Calculations on a Ga-on-Sn substitution (GaSn) (site 1 of 3) in ordered Sn0.3Ge0.1Si0.6 [Cm, monoclinic] (1 in 9) with HSE06 yield a calculated widest gap near the Fermi level of 0.450 eV and a calculated gap between filled and empty levels of 0.000 eV.
Calculations on a neutral F vacancy in CaMgPO4F [C2/c] (32-atom cell) with HSE06 yield a calculated widest gap near the Fermi level of 4.067 eV, a calculated gap between filled and empty levels of 2.089 eV, a net spin moment of the cell of 1 μB and a largest spin moment on one atom of 0.050 μB.